| Formula | Space group | Case | Method | Ionization potential [eV] |
|---|---|---|---|---|
| Bi2Sb4Te9 | C2/m | two-dimensional crystal, 1 ML | PBE+D3(BJ) | 4.97 |